DFT-r2SCAN predicts that a 2D sheet of Ga2TeSe has a mean in-plane Young's modulus of the sheet of 70.50 N/m.

MACE-MPA-0 (machine-learned potential) gives a 2D sheet of zirconium disulfide a mean in-plane Young's modulus of the sheet of 71.07 N/m.

DFT-r2SCAN gives a 2D sheet of TiSnTeS3 (remark: doubtful: differences from other cells or methods may come from unequal k-meshes, smearings or other settings) a mean in-plane Young's modulus of the sheet of 61.99 N/m.

DFT-r2SCAN predicts that a 2D sheet of AlB3N2P2 has a mean in-plane Young's modulus of the sheet of 188.9 N/m.